DFT results

Q: What does r2SCAN give for the La$_2$MnAlSi$_2$ (01$\bar{1}$4) surface [P$\bar{3}$m1]?
A: The vacuum work function is 3.6 eV.

Q: What does r2SCAN give for the RhPdSn (100) surface [Pnma] (remark: perhaps lowered by a distortion)?
A: The γ$_{surf}$ is 1.3 J/m2.

Task: estimate the r2SCAN+U+rVV10 result for NiZrSnO6 [Pca21].
Answer: crystal density 6.33 g/cm³ and energy above the convex hull of competing phases 143 meV/atom

Q: What does r2SCAN+rVV10 give for Ag$_4$PtSe$_3$ [P2$_1$/c]?
A: The calculated bandgap is 0.4 eV.

Q: What does r2SCAN give for Sr$_3$PtN$_2$S$_2$ [P$\bar{1}$]?
A: The crystal density is 4.89 g/cm³, the energy above the convex hull of competing phases is 199 meV/atom, the E$_{coh}$ per atom is 4.66 eV atom⁻¹ and the electronic DOS g(E$_F$) is 0.15 per eV per atom.

Task: estimate the r2SCAN+rVV10 result for Ruddlesden-Popper Sr$_3$Mo$_2$O$_7$ [I4/mmm].
Answer: ΔE$_f$ -2.8 eV atom⁻¹

Q: What does r2SCAN+rVV10 give for Li$_8$AsCl$_5$ [P$\bar{6}$m2]?
A: The shear elastic modulus is 17 GPa and the tensile modulus is 44 GPa.

Task: estimate the PBEsol result for MoPd$_{15}$Be$_{16}$ [Fm$\bar{3}$m].
Answer: magnetization M 0.0 μB per atom

Task: estimate the r2SCAN result for the (21-34) surface of Nb2O3 [R-3].
Answer: γ$_{surf}$ 1.3 J/m2

Task: estimate the r2SCAN+DMFT on the frontier bands at 300 K, paramagnetic result for Na2NbSe3 [P63/mcm] (bands: r2scan, kelvin: 300).
Answer: paramagnetic gap from DMFT on the frontier bands 0.0 eV and single-axis long-lived local moment of the paramagnetic phase with the frontier bands treated in DMFT 0.5 μ_B

Q: What does r2SCAN give for SrTiCu [P4/nmm]?
A: The crystal density is 3.92 g/cm³, the energy above the convex hull of competing phases is 27 meV/atom, the E$_{coh}$ per atom is 3.53 eV atom⁻¹ and the electronic DOS g(E$_F$) is 0.64 per eV per atom.

Task: estimate the r2SCAN result for GeSi$_2$N$_4$ [P6$_3$/m].
Answer: ΔE$_f$ -0.9 eV atom⁻¹

Task: estimate the r2SCAN+rVV10 result for Zr$_5$GaBi$_2$ [Pnma].
Answer: crystal density 8.76 g/cm³, energy above the convex hull of competing phases 29 meV/atom and electronic DOS g(E$_F$) 0.45 per eV per atom

Task: estimate the r2SCAN+rVV10 result for MnZr$_3$N$_5$ [P2$_1$/c].
Answer: magnetization M 0.0 μB per atom

Task: estimate the r2SCAN+rVV10 result for CuMg2AlTe4 [I-42m].
Answer: magnetization M 0.0 μB per atom

Q: What does r2SCAN+rVV10 give for BiMoO4 [C2/c]?
A: The site magnetic moment (max.) is 0.49 μ_B, the volume magnetization μ$_{0M}$ is 0.13 T, the magnitude of the spin polarisation of the Fermi-level density of states is 80 % and the ferromagnetic stabilization energy relative to the lowest competing magnetic order is 5 meV per magnetic atom.

Q: What does G0W0@HSE06 with spin-orbit coupling give for TlGeSe [R-3m] (start: HSE06)?
A: The energy margin of the class assignment at the G0W0 level is 0.16 eV, the E$_{inv}$ (G0W0, negative for inverted bands) is -0.16 eV and the lasting inversion energy E$_{inv}$ at the G_0W_0 level is -0.16 eV.

Q: What does r2SCAN give for ZnGeO$_2$ [P2$_1$2$_1$2$_1$]?
A: The average volume per atom is 14 A^3/atom.

Task: estimate the r2SCAN+U result for the La$_2$CuNiO$_5$ (120) surface [P2/c].
Answer: γ$_{surf}$ 0.9 J/m2

Task: estimate the r2SCAN result for AlVBO$_4$ [Imma].
Answer: magnetization M 0.0 μB per atom

Q: What does r2SCAN give for FeAlSi [P4/nmm]?
A: The ΔE$_f$ is -0.2 eV atom⁻¹.

Q: What does r2SCAN+rVV10 give for GaHfSbO$_6$ [P312]?
A: The magnetization M is 0.0 μB per atom.

Task: estimate the r2SCAN+rVV10 result for monoclinic InSe.
Answer: average volume per atom 27 A^3/atom

Task: estimate the r2SCAN+U result for RuWO$_4$ [P$\bar{4}$2$_1$m].
Answer: average volume per atom 11 A^3/atom